Calculated properties

According to HSE06 (relaxed in HSE06), interstitial F in amorphous In-Ga-Zn oxide (In:Ga:Zn = 5:1:3) (at a site where it rests at charge -1 as a fluoride ion, with F bonded to In at 2.23 Å, In at 2.23 Å, Zn at 2.38 Å, Fermi level at the conduction band minimum, against ½F2) (remark: a learned potential made the glass; not checked against measurements; one site in one model) has an E_form, charge state -1 of -2.76 eV.
According to r2SCAN+rVV10//rev-vdW-DF2, adsorbed Al(CH3)F on Al/Ni-terminated NiAl(110) (remark: the same calculation in rev-vdW-DF2 missed its lab check) has an energy of formation from Al(s), CH4(g), HF(g) and H2(g) of -2.26 eV.
At the RPBE//rev-vdW-DF2 level, Ni(iPr-dad) adsorbed on Ni/Si-terminated NiSi(111) (iPr-dad: 1,4-diisopropyl-1,4-diazabutadiene) (remark: the same calculation in rev-vdW-DF2 missed its lab check) shows an energy of formation from Ni(s), CH4(g), NH3(g) and H2(g) of 8.16 eV.
At the r2SCAN+rVV10//rev-vdW-DF2 level, CH2C(C)O on Mo(110) (remark: the same calculation in rev-vdW-DF2 missed its lab check) shows a formation energy relative to CH4(g), H2O(g) and H2(g) of 2.40 eV.